[r²SCAN] Co1 Ge1 Mn1 (P-62m, no. 189) (remark: doubtful: it relaxed to a cell whose proportions differ from the given one's by over 8%): bulk modulus = 140 GPa